Computed values

| Formula | System | Method | Remark | Result |
|---|---|---|---|---|
| (010)-oriented 180° domain boundary in polar orthorhombic HfO₂, space group Pca2_1 | with the tetragonal pattern reversed and the polar layers shifted by half a cell, strained across the polar axis by 0% along a and +1.5% along b | LDA on r²SCAN+rVV10 geometries | not checked against measurements; the cell's two walls differ | wall energy 346.7 mJ/m²; E_b for whole-wall migration by one step, oxygen staying within its cation tetrahedron 315.4 mJ/m² |
| Pca21-ZrO₂ 90° domain wall (head-to-tail, (011) plane) | a twin that exchanges b and c, by the operation (a,c,b) | r²SCAN+rVV10 | not checked against measurements | wall energy 273.2 mJ/m²; E_b for whole-wall migration by one step, oxygen staying within its cation tetrahedron 7.0 mJ/m²; threshold field E_th for barrierless rigid DW displacement at 0 K, O ions remaining in their cation tetrahedra 0.59 MV/cm; polarisation jump ΔP across the wall, oxygen not leaving its cation tetrahedron 76.1 μC/cm2; excess length normal to the domain wall 10 pm |
| (010)-oriented 180° domain boundary in polar orthorhombic Hf₀.₅Zr₀.₅O₂, space group Pca2_1 | with the tetragonal pattern reversed and the polar layers in register, which is locally Pbca, cations ordered in planes that alternate along c, at -3% biaxial strain across the polar axis | LDA on r²SCAN+rVV10 geometries | not checked against measurements | wall energy -85 mJ/m²; wall-migration energy barrier for a single step of the entire wall, with O moving across the cation plane 183.4 mJ/m² |